Computed values

β-Si3N4 (P63/m), B on Si's site next to C on Si's site, charge +1, spin 1, about Cs symmetry, nucleus: N with 3 Si at 1.73 to 1.75 Å, 2.79 Å from the atom with the most spin, mean of 2 alike; hybrid DFT (HSE06); principal component of A(¹⁴N) with the smallest absolute value: 0.70 MHz; ¹⁴N HFC principal value Aii (second largest in magnitude): 0.73 MHz; largest-magnitude principal value of the ¹⁴N hyperfine tensor: 5.76 MHz; part of the ¹⁴N hyperfine constant a_iso due to core-electron spin polarization: -1.50 MHz
wurtzite AlN (P63mc), C on Al's site, charge -2, spin 1/2, about Cs symmetry, nucleus: N with 4 Al at 1.83 to 1.89 Å, 2.75 Å from the atom with the most spin; hybrid DFT (HSE06) (remark: this charge is never the stable one); principal component of A(¹⁴N) with the smallest absolute value: 6.21 MHz; ¹⁴N HFC principal value Aii (second largest in magnitude): 6.30 MHz; largest-magnitude principal value of the ¹⁴N hyperfine tensor: 9.75 MHz; part of the ¹⁴N hyperfine constant a_iso due to core-electron spin polarization: -0.85 MHz
wurtzite gallium(III) nitride, Ge-for-N substitution, charge 0, spin 1/2, about C1 symmetry, nucleus: N with 4 Ga at 1.93 to 1.97 Å, 3.27 Å from the atom with the most spin; hybrid DFT (HSE06); principal component of A(¹⁴N) with the smallest absolute value: 8.71 MHz; ¹⁴N HFC principal value Aii (second largest in magnitude): 8.77 MHz; largest-magnitude principal value of the ¹⁴N hyperfine tensor: 20.0 MHz; part of the ¹⁴N hyperfine constant a_iso due to core-electron spin polarization: -3.61 MHz
sinoite (disilicon dinitride oxide), complex of an Al-for-Si substitution and H in an interstitial position, charge +1, spin 1/2, about C1 symmetry, nucleus: N with 2 Si at 1.77 Å and 1 Al at 1.88 Å, with the most spin; hybrid DFT (HSE06); principal component of A(¹⁴N) with the smallest absolute value: -12.0 MHz; ¹⁴N HFC principal value Aii (second largest in magnitude): -12.1 MHz; largest-magnitude principal value of the ¹⁴N hyperfine tensor: 95.2 MHz; part of the ¹⁴N hyperfine constant a_iso due to core-electron spin polarization: -35.3 MHz
cubic boron nitride, boron–nitrogen divacancy, charge -1, spin 1/2, about Cs symmetry, nucleus: N with 4 B at 1.56 to 1.59 Å, 2.45 Å from the atom with the most spin, mean of 2 alike; hybrid DFT (HSE06); principal component of A(¹⁴N) with the smallest absolute value: 5.03 MHz; ¹⁴N HFC principal value Aii (second largest in magnitude): 5.09 MHz; largest-magnitude principal value of the ¹⁴N hyperfine tensor: 12.4 MHz; part of the ¹⁴N hyperfine constant a_iso due to core-electron spin polarization: -2.20 MHz